First-principles data

Q: What does r2SCAN give for Bi2CrSc6 (#189)?
A: The mean atoms-in-molecules (AIM) basin volume for Sc is 15.0 Å^3, the mean atoms-in-molecules (AIM) basin volume for Cr is 39.9 Å^3 and the mean atoms-in-molecules (AIM) basin volume for Bi is 42.4 Å^3.

Task: estimate the r²SCAN+rVV10 result for RbLiB2Br8 (R-3).
Answer: mean atoms-in-molecules (AIM) basin volume for Rb 28.0 Å^3, mean atoms-in-molecules (AIM) basin volume for Li 4.1 Å^3, mean atoms-in-molecules (AIM) basin volume for B 4.5 Å^3 and mean atoms-in-molecules (AIM) basin volume for Br 34.6 Å^3